Computed values

the reaction Si2H6* + Cl* → SiH3SiH2* + HCl* on Si-terminated C49-TiSi2(021) (axes a < c < b)
functional: rev-vdW-DF2
remark: not checked against measurements
ΔE_rxn (species adsorbed separately): 0.45 eV

Rh4Pb5 (Fmmm), r2SCAN structure, axes a < b < c
functional: r²SCAN + Boltzmann transport with a constant mean free path
remark: this method missed its lab check; a component's sign depends on the scattering that is assumed
ordinary Hall coefficient for B ∥ a and ωcτ ≪ 1 at 295 K (RH < 0 for electrons): 5.29 ×10⁻¹⁰ m³/C
ordinary Hall effect (OHE) coefficient in a weak b-axis magnetic field at 295 K (negative for electrons): 0.602 ×10⁻¹⁰ m³/C
low-field ordinary Hall coefficient RH at 295 K for B ∥ c: 4.36 ×10⁻¹⁰ m³/C
directionally averaged low-field Hall coefficient R0 at T = 295 K: 3.42 ×10⁻¹⁰ m³/C

adsorbed CH3CHCH2 on silicon-terminated MoSi2(10-11) (hexagonal polymorph)
functional: detailed balance with unit sticking on rev-vdW-DF2
remark: this method missed its lab check on binding energies
log10(k_des/s⁻¹) at 200 °C: 3.7
log10(k_des/s⁻¹) at 300 °C: 6.1
log10(k_des/s⁻¹) at 400 °C: 7.8

amorphous HfO2/amorphous InGaZn4O7 heterostructure, model's 4 O atoms bonded to two Hf and two Zn in the amorphous HfO2 in a stack
functional: PBEsol on HSE06 geometries
remark: atoms' shifts narrowly missed their lab check; one small model of the interface; includes this model's interface dipole
avg. initial-state O 1s CLS vs. mean BE in the a-InGaZn4O7 interior: -0.53 eV
minimum O 1s binding energy shift without final-state screening, measured from the average line inside the amorphous InGaZn4O7: -0.70 eV
max initial-state ΔEB(O 1s) relative to the average EB inside the amorphous InGaZn4O7: -0.29 eV

C2H4/a-InGaZnO4, clean amorphous surface, not dissociated, surface concentration 0.86E14 cm-2
functional: r²SCAN+rVV10
remark: one small patch, and a learned potential made the glass; a bond of the surface opens
net atoms-in-molecules (Bader) charge on the adsorbate: 0.23 e
adsorption-induced change in vacuum level, ΔE_vac: -0.21 eV

amorphous In-Ga-Zn-O (In:Ga:Zn = 2:2:1), O atom (bonded to 3 In and 1 Ga; 3.14 Å from the defect) at interstitial H (charge -1; as H on metal; nearest metals In at 1.8 Å, In at 2.1 Å, Ga at 3.3 Å, Zn at 3.4 Å and In at 3.6 Å)
functional: HSE06 on r²SCAN geometries
remark: such values missed their lab check; a learned potential made the glass; usually not the lowest form at this charge
C_Q(¹⁷O): 1.89 MHz

bare Rh(111), O atom (bonded to 2 O, and to Rh of the surface) of intact adsorbed O3, coverage 1.01 per nm²
functional: r²SCAN on r²SCAN+rVV10 geometries
remark: at best metastable, as a reacted form is lower
ground-state Bader charge of O: -0.10 e
O Bader charge (core-hole state, incl. hole charge): -0.11 e
screening electrons gained by the adsorbate with the core hole (Bader count, which overstates charge transfer): 0.86

H interstitial in amorphous In-Ga-Zn-O (In:Ga:Zn = 2:3:1), sample #6, 174 atoms
functional: r²SCAN + transition-state theory
remark: a learned potential made the glass; the activation energy is too high, to judge by measurements
log10 of the defect diffusion coefficient in cm²/s for charge state +1 at 100 °C: -20.4
log10 of the defect diffusion coefficient in cm²/s for charge state +1 at 200 °C: -16.5
log10 of the defect diffusion coefficient in cm²/s for charge state +1 at 300 °C: -14.0
log10 of the defect diffusion coefficient in cm²/s for charge state +1 at 400 °C: -12.3

gas-phase reaction Zr(NH2)2(NMe2)2 → Zr(NH2)2(NMe2) + NMe2
functional: a collision-limit estimate on CCSD(T)//PBE0-D3(BJ)
remark: not checked against measurements
log10 k∞ (s⁻¹), upper bound, 200 °C: -21.3
log10 k∞ (s⁻¹), upper bound, 300 °C: -14.2
log10 k∞ (s⁻¹), upper bound, 400 °C: -9.3

4H-SiC (P63mc), interstitial Cl
functional: r²SCAN with HSE06 band edges
remark: a lower state may be missing; a charge may not be stable
E_ZPL (hole capture, initial charge -1): 2.99 eV
E_rel (h⁺ capture at q = -1): 0.43 eV
mean phonon energy Eph for capture of a hole by the -1 charge state: 81 meV
lower-bound estimate of the Huang–Rhys parameter S for hole trapping in charge state -1: 5.3
classical energy barrier for hole capture by multiphonon emission at charge -1: 3.83 eV
emission bandwidth at room temperature for hole capture by a center of charge -1: 0.46 eV

the gas-phase reaction Pt(PF3)2 → Pt(PF3) + PF3
functional: r²SCAN-D4//PBE0-D3(BJ)
remark: not checked against measurements
bond dissociation enthalpy, ΔH_298: 190.3 kJ mol⁻¹

amorphous HfO2 surface bearing 6.7 OH groups per nm², (cyclopentadienyl)tris(dimethylamido)hafnium adsorbed on a full inhibitor layer of pyrrole (bound by pyrrole + OH* → C4H4N* + H2O; 3.3 per nm²), supercell area of 1.19 nm²
functional: rev-vdW-DF2//r²SCAN+rVV10
remark: not checked against measurements; one patch of a glass that a learned potential made
molecular ΔE_ads (negative for binding): -0.87 eV

amorphous In-Zn oxide (In:Zn = 2:1), O atom (bonded to 3 In; 3.59 Å from the defect) at interstitial H (charge +1; as a hydroxyl; nearest metals Zn at 2.7 Å, In at 2.7 Å, In at 2.9 Å, Zn at 3.0 Å and In at 3.2 Å)
functional: r2SCAN
remark: not checked against measurements; a learned potential made the glass; without the cell's charged background, about 0.2 eV higher per unit of positive charge; with the core hole its sign may differ
initial-state contribution to the O 1s binding energy shift from the average over O atoms in the defect-free film: -0.20 eV
initial-state O 1s core-level shift (CLS) from the same atom's binding energy in the pristine structure: 0.00 eV

the aqueous cleavage of the Si-O bond of Si(OSiH3)2(OH)-OSiH3 (a cluster model of SiO2) by HF with HCl, 3 further explicit waters, etchant at 1 mol/L, its parts already together, an alternative to the lowest path found, associative path
functional: PBE0-D3(BJ)/SMD//B3LYP-D4
remark: this method missed its lab check; a structure keeps a stray imaginary mode
Gibbs free energy of activation ΔG‡ at 25 °C for the greatest climb from the reactants or any previously reached minimum: 70.1 kJ mol⁻¹

C14 Laves phase CsNa2, geometry optimized at the r²SCAN level
functional: r²SCAN + Boltzmann transport with a constant mean free path
remark: this method missed its lab check
ordinary Hall coefficient for B ∥ a and ωcτ ≪ 1 at 295 K (RH < 0 for electrons): -9.59 ×10⁻¹⁰ m³/C
low-field ordinary Hall coefficient RH at 295 K for B ∥ c: -0.012 ×10⁻¹⁰ m³/C
directionally averaged low-field Hall coefficient R0 at T = 295 K: -6.40 ×10⁻¹⁰ m³/C

amorphous In-Ga-Zn oxide (In:Ga:Zn = 2:1:1), O atom (of a hydroxyl; neighbours Ga at 1.84 Å (which has 4 O), In at 2.12 Å (5 O); H at 1.018 Å; 1.02 Å from the defect) at interstitial H (charge -1; as a hydroxyl; nearest metals Ga at 2.4 Å, Zn at 2.5 Å, In at 2.6 Å, Zn at 2.7 Å and Ga at 3.1 Å)
functional: HSE06 on r²SCAN geometries
remark: such values missed their lab check; a learned potential made the glass; metals trap two of the electrons, and in HSE06 such forms are almost never as stable as charge +1; includes a lasting rearrangement of the glass
C_Q(¹⁷O): 5.45 MHz
electric-field-gradient (EFG) asymmetry η: 0.31

the reaction SiH3OC(CH3)(CHC(CH3)(O))* → acac* + SiH3* on Si-terminated NiSi2(111), acac: acetylacetonate
functional: r²SCAN+rVV10//rev-vdW-DF2
remark: the same calculation in rev-vdW-DF2 missed its lab check; a lower, chelated state may have been missed
barrier height from the adsorbed reactant to the transition state: 1.00 eV

a 4-layer stack of MoS2 in AbA CaC AbA BcB stacking, sites lettered from the bottom, anions in capitals
functional: rev-vdW-DF2 with spin-orbit coupling
remark: not checked against measurements
calculated band gap: 0.95 eV

vacant O site in amorphous Ga2O3, sample #7, 180 atoms
functional: r²SCAN + transition-state theory
remark: a learned potential made the glass; not checked against measurements; corrected for the glass's own relaxation
activation energy of diffusion for the defect in the +2 charge state, 100–400 °C: 1.50 eV
log10 D0 (cm²/s), q = +2, 100–400 °C: -1.1

gas-phase dissociative ionization e⁻ + isoprene → CH3CCH2⁺ + C2H3 + 2 e⁻, parent molecule: 2-methyl-1,3-butadiene
functional: B2GP-PLYP-D3(BJ)//ωB97X-D3(BJ)
remark: this method's mean absolute error is over its lab check's limit
thermochemical threshold Eth(0 K): 12.24 eV

amorphous In-Ga-Zn oxide (In:Ga:Zn = 2:1:2), Zn atom (bonded to 3 O at 1.86 to 1.89 Å), defect-free, quenched sample 1
functional: r2SCAN
remark: such values missed their lab check; a learned potential made the glass
⁶⁷Zn quadrupolar coupling constant C_Q: 56.0 MHz
electric-field-gradient (EFG) asymmetry η: 0.14

clean (100)-oriented TiN surface, reaction Ru(tmm)(CO)3 → Ru(tmm)(CO)2* + CO* (Ru(tmm)(CO)3 = tricarbonyl(trimethylenemethane)ruthenium) at a full inhibitor layer of pyridine (bound by pyridine → C5H4N* + ½ H2; 4.5 per nm²), less one molecule per cell,, cell footprint 1.78 nm², gas pressure set to 10 Pa
functional: transition-state theory on r²SCAN+rVV10
remark: not checked against measurements; the product can fall back, so it assumes a further step that takes 1 s; with estimated vibrations
log10 of the net turnover frequency in s⁻¹ at 150 °C, neglecting competing reactions: -19.1
log10 of the net turnover frequency in s⁻¹ at 250 °C, neglecting competing reactions: -16.6
log10 of the net turnover frequency in s⁻¹ at 350 °C, neglecting competing reactions: -16.0

an isolated pair of neutral Nb and Sb atoms, lowest electronic state found
functional: scalar-relativistic r²SCAN
E_HOMO at R = 1.4 Å: -3.29 eV
E_HOMO at R = 1.5 Å: -3.67 eV
E_HOMO at R = 1.6 Å: -4.16 eV
E_HOMO at R = 1.8 Å: -3.98 eV
E_HOMO at R = 2 Å: -4.69 eV
E_HOMO at R = 2.2 Å: -4.92 eV

initially bare Cu(111), after adsorbing 9.1 I per nm², reaction HI(g) → I(surface) + 1/2 H2(g), 0.66 nm² cell
functional: rev-vdW-DF2//r²SCAN+rVV10
remark: r2SCAN+rVV10 missed its lab check; a rebuilt layer, which a real surface needn't reach
average ΔE of reaction over the coverage range from zero to the present coverage: -1.13 eV